Calculated properties

We ran r²SCAN+rVV10 on arsenenic acid (P21/c) and found that its shear modulus of elasticity is 21 GPa and its Young's modulus E is 50 GPa.

When Ca2Al2Sn2O9 (Pbcn) is calculated with r²SCAN+rVV10, the shear modulus of elasticity is 67 GPa and the Young's modulus E is 173 GPa.

We ran r²SCAN on Ni4Ir (I4/mmm) and found that its shear modulus of elasticity is 113 GPa and its Young's modulus E is 292 GPa.

When Ta3Ge (I-4) is calculated with r²SCAN, the shear modulus of elasticity is 77 GPa and the Young's modulus E is 207 GPa.

When CsCl-type MgAu is calculated with r²SCAN, the shear modulus of elasticity is 33 GPa and the Young's modulus E is 90 GPa.

We ran r²SCAN+U on LiFeOF2 (C2/c) and found that its shear modulus of elasticity is 34 GPa and its Young's modulus E is 91 GPa.

We ran r²SCAN on Sr3OTe2 (C2/c) and found that its shear modulus of elasticity is 21 GPa and its Young's modulus E is 52 GPa.

When Li2BaSe2 (P-3m1) is calculated with r²SCAN, the shear modulus of elasticity is 24 GPa and the Young's modulus E is 58 GPa.

We ran r²SCAN+D4 on HgSH (P21/c) and found that its shear modulus of elasticity is 7 GPa and its Young's modulus E is 19 GPa.

When CaCd2Sb2 (P-3m1) is calculated with r²SCAN+rVV10, the shear modulus of elasticity is 23 GPa and the Young's modulus E is 60 GPa.

When Th3B2C3 (P2/m) is calculated with GGA-PBEsol, the shear modulus of elasticity is 83 GPa and the Young's modulus E is 203 GPa.

When Sr2ScF7 (P21/c) is calculated with r²SCAN, the shear modulus of elasticity is 38 GPa and the Young's modulus E is 98 GPa.

We ran r²SCAN on YFe4Al8 (I4/mmm) and found that its shear modulus of elasticity is 89 GPa and its Young's modulus E is 213 GPa.

When Cu2CoSiO5 (C2/m) is calculated with r²SCAN+U, the shear modulus of elasticity is 42 GPa and the Young's modulus E is 112 GPa.

When Mn2Co2Al7 (C2/m) is calculated with r²SCAN, the shear modulus of elasticity is 84 GPa and the Young's modulus E is 205 GPa.

When Sc2Cr2TiO8 (C2/m) is calculated with r²SCAN, the shear modulus of elasticity is 75.7 GPa and the Young's modulus E is 201 GPa.

We ran r²SCAN+U on La3MoO6 (R-3) and found that its shear modulus of elasticity is 39 GPa and its Young's modulus E is 105 GPa.

We ran r²SCAN+U on CaV2O(PO4)2 (Pnma) and found that its shear modulus of elasticity is 52 GPa and its Young's modulus E is 132 GPa.

We ran r²SCAN on Li3TlCl6 (R3) and found that its shear modulus of elasticity is 12 GPa and its Young's modulus E is 32 GPa.

When Ca2V3O8 (C2/m) is calculated with r²SCAN+U, the shear modulus of elasticity is 58 GPa and the Young's modulus E is 151 GPa.

We ran r²SCAN on N-phase sodium metaniobate and found that its shear modulus of elasticity is 53 GPa and its Young's modulus E is 138 GPa.

We ran r²SCAN on CaAuP (P63/mmc) and found that its shear modulus of elasticity is 39 GPa and its Young's modulus E is 101 GPa.

We ran r²SCAN on Sr3B2N4 (Pm-3m) and found that its shear modulus of elasticity is 38 GPa and its Young's modulus E is 97 GPa.

When FeNiSi (Pnma) is calculated with r²SCAN, the shear modulus of elasticity is 68 GPa and the Young's modulus E is 181 GPa.

When HfTa3N6 (P21/m) is calculated with r²SCAN, the shear modulus of elasticity is 178 GPa and the Young's modulus E is 451 GPa.

We ran r²SCAN on HfTi2N (Cmmm) and found that its shear modulus of elasticity is 102 GPa and its Young's modulus E is 251 GPa.

When antifluorite dirubidium selenide is calculated with r²SCAN, the shear modulus of elasticity is 7 GPa and the Young's modulus E is 17 GPa.

We ran r²SCAN on ZrNiGa (P-62m) and found that its shear modulus of elasticity is 84 GPa and its Young's modulus E is 213 GPa.

When Ho3ScO6 (R-3) is calculated with r²SCAN, the shear modulus of elasticity is 71 GPa and the Young's modulus E is 186 GPa.

When CaCr4C4 (I4/m) is calculated with r²SCAN, the shear modulus of elasticity is 99 GPa and the Young's modulus E is 253 GPa.

We ran r²SCAN on Cs2MgF4 (I4/mmm) and found that its shear modulus of elasticity is 19 GPa and its Young's modulus E is 48 GPa.

We ran r²SCAN on AgZn3 (P-6m2) and found that its shear modulus of elasticity is 39 GPa and its Young's modulus E is 102 GPa.